{"formula": "Cd2SbTaAs4", "sg": "Pmm2", "case": "Si substituting for As (next to 2 Cd and 2 Sb), 1 in 16", "xc": "PET-MAD-S 1.6 (machine-learned potential)", "substitutional energy [eV]": 0.61}
{"formula": "MnAl", "sg": "P4/mmm", "case": "(110) surface, 11.6 Å film", "xc": "DFT (LDA)", "total magnetic moment per atom [μB per atom]": 1.31}
{"formula": "Pt2TiS2Se4", "sg": "Cm", "case": "ultrathin sheet, 1L nanosheet", "xc": "r²SCAN+D3(BJ)", "formation energy from the elements [eV atom⁻¹]": -0.64}
{"formula": "FeB4", "sg": "Pnnm", "case": "(010) surface, 7.9 Å film", "xc": "DFT-PBEsol", "surface energy per unit area [J/m^2]": 3.94}
{"formula": "Hf3Ge2", "sg": "P4/mbm", "case": "As(Ge) defect, 1 out of 12", "xc": "DFT-PBEsol", "density of states within about 0.4 eV of the Fermi energy [states/eV per atom]": 0.606}
{"formula": "sodium metasilicate", "sg": "Cm", "case": "V(O)⁰ defect (4-fold site), 36-atom supercell, referenced to the pure elements", "xc": "DFT-PBEsol", "remark": "doubtful: it relaxed to a cell whose proportions differ from the given one's by over 8%", "energy of formation [eV]": 5.77}
{"formula": "CaMgNi4O8", "sg": "I-4", "xc": "DFT-r2SCAN", "total magnetic moment per atom [μB per atom]": 0.29}
{"formula": "gallium antimonide", "sg": "R3m", "case": "Hg(Ga) defect, -1.5% (111) epitaxial strain, dopant fraction 1/16", "xc": "DFT-PBE", "remark": "doubtful", "substitutional energy [eV]": 0.79}
{"formula": "Fe2YB2", "sg": "I4/mmm", "xc": "DFT-r2SCAN", "calculated electronic band gap [eV]": 0.00}
{"formula": "GaInSSe", "sg": "R3m", "xc": "PBE+D3(BJ)", "CBM effective mass [m_0]": 0.12}
{"formula": "(001) rock-salt scandium nitride surface", "case": "film 11.3 angstroms in thickness", "xc": "PBE0", "VBM depth below vacuum [eV]": 4.43}
{"formula": "ordered Sr0.5Ca0.5F2", "sg": "R-3m", "case": "In(Ca) defect, in-plane biaxial strain of -1.5%, (0001) orientation (pseudocubic {111}), 1-in-4 substitution", "xc": "DFT-PBEsol", "remark": "doubtful", "lattice constant c [Å]": 19.75}
{"formula": "(11-20) BeGeAs2 surface", "sg": "R3m", "case": "film 7.7 angstroms in thickness", "xc": "RPBE", "conduction band minimum below the vacuum level [eV]": 4.57}
{"formula": "Si2CGe", "sg": "I-42d", "xc": "r²SCAN+D3(BJ)", "bulk modulus B0 [GPa]": 140}
{"formula": "(11-20) NiCoGe2Si2 surface", "sg": "R-3m", "case": "film 7.7 angstroms in thickness", "xc": "DFT-PBEsol", "surface energy per unit area [J/m^2]": 1.43}
{"formula": "delafossite copper indium oxide", "xc": "DFT-HSE06", "calculated widest DOS gap near the Fermi level EF [eV]": 1.760, "calculated energy of the lowest unoccupied state relative to the highest occupied state [eV]": 1.760}